r2SCAN meta-GGA gives cubic BaThO3 (Pm-3m) a high-frequency dielectric constant ε_∞ (r2SCAN) of 3.98.
r2SCAN meta-GGA gives monoclinic LaCuTeS (P21/c) a calculated band gap E_g of 0.68 eV.
r2SCAN meta-GGA predicts that tetragonal Ti4Ni4Ge7 (I4/mmm) has a formation energy of -0.52 eV per atom.
r2SCAN+U predicts that the (01-12) surface of Mo2O3 (R-3c) has a specific surface energy of 1.54 J m⁻².
r2SCAN meta-GGA gives rhombohedral Mg3Nb4O12F2 (R-3m) a volume of 12.7 Å3/atom.
r2SCAN+rVV10 gives orthorhombic Ca5Sn2As6 (Pbam) a bulk modulus B_0 of 50 GPa.
r2SCAN meta-GGA gives monoclinic Ti5NbO12 (C2/m) (remark: the magnetic order is undecided) a largest atom-resolved magnetic moment of 0.13 μB, a spontaneous magnetization of 0.06 T, a modulus of the electron spin polarization P(E_F) of 75 % and a FM stabilisation energy against the most favourable competing order of 2 meV per magnetic atom.
r2SCAN meta-GGA predicts that Pr3Pd6Sb5 (Pmmn) (remark: 4f moments left out) has a magnetic moment of 0.00 μB per atom.
RPA, on RPBE's structures gives orthorhombic Hf3Cu4Si4(001) surface (Immm) an E_ads^RPA(CO) of -2.34 eV.
the study of a defect in HSE06 (with r2SCAN+rVV10's lattice and size correction) gives a niobium dopant on a bismuth site (Nb_Bi) in monoclinic BiSbTe3 (P2/m) a depth of the defect donor level from the conduction band edge (HSE06 hybrid functional) of 0.39 eV, an acceptor transition level of the defect above the valence band maximum (HSE06) of 0.53 eV and a deepest defect level from the nearest band edge (HSE06) of 0.25 eV.
r2SCAN meta-GGA predicts that a neutral O vacancy in Fe2GeO5 (P-1) (O-rich) has a formation energy of 3.43 eV.
r2SCAN meta-GGA gives orthorhombic Nd3B2N4 (Immm) a formation energy of -1.49 eV per atom.
r2SCAN+U gives triclinic Ba7BiTi20O36 (P1) a bulk modulus B_0 of 140 GPa.
r2SCAN meta-GGA predicts that monoclinic GaAl2Te3 (C2/m) has a high-frequency dielectric constant ε_∞ (r2SCAN) of 6.79.
r2SCAN meta-GGA predicts that cubic Zr11Os4(311) surface (Fm-3m) has a specific surface energy of 2.00 J m⁻².
an estimate of Ce³⁺'s light (r2SCAN+U ΔSCF and a learned potential's force constants) gives monoclinic Gd2SCl4 (C2/c) a Ce(III) luminescence Stokes shift (est.) of 0.17 eV and an est. emission FWHM per band (Ce³⁺ doublet, 300 K) of 160 meV.